First-principles data

At the PBEsol level, zinc blende ZnTe (+4.5% shear strain between [001] and [110]) (remark: doubtful) shows a static relative permittivity of 11.6. In experiments on unstrained ZnTe (zincblende, F-43m), the static permittivity is 10.3.
At the r²SCAN level, Ba6 S5 Te1 [C2/m] (+6.75% shear strain between [001] and [010]) shows a static relative permittivity of 15.0.
According to r²SCAN, RbNaMgO2 [C2/c] (+3% biaxial strain in the (001) plane) has a static relative permittivity of 12.3.
At the r²SCAN level, Cs1 I2 Tl1 [R3m] shows a static relative permittivity of 9.4.
At the PBEsol level, Bi1 O4 Sc1 [P2/c] (remark: doubtful: two programs disagree under PBEsol) shows a static relative permittivity of 19.8.
According to r2SCAN+D4, Cu1 La2 Li1 O2 S2 [P4̄m2] (+1.6% biaxial strain in the (100) plane, other dimensions held) has a static relative permittivity of 20.4.
At the PBEsol level, ordered Mg₀.₂₅Cd₀.₇₅S [P3m1] (+3% uniaxial strain along [0001]) shows a static relative permittivity of 8.9.
At the PBEsol level, Al2 Se1 Sn1 [I4̄2d] (remark: doubtful) shows a static relative permittivity of 16.6.
According to r²SCAN, O4 Sc1 V1 [Cmcm] has a static relative permittivity of 13.4.
At the r²SCAN level, As1 Ca1 Mg1 N3 [P2₁] shows a static relative permittivity of 10.0.
According to PBEsol, H6 K1 Rh1 Sr1 [F4̄3m] (+3% biaxial strain in the (110) plane) has a static relative permittivity of 9.1.
According to r2SCAN+D4, CuBC4N4 [P-43m] has a static relative permittivity of 3.3.